an O vacancy in amorphous InGaZnO4 of low density (5.53 g/cm³), 168-atom sample no. 6 by HISS + transition-state theory with r²SCAN prefactors (remark: a learned potential made the glass; not checked against measurements) => log10 diffusion coefficient (cm²/s) of the defect with charge +2 at T = 100 °C -23.6, log10 diffusion coefficient (cm²/s) of the defect with charge +2 at T = 200 °C -19.0, log10 diffusion coefficient (cm²/s) of the defect with charge +2 at T = 300 °C -16.0, log10 diffusion coefficient (cm²/s) of the defect with charge +2 at T = 400 °C -13.9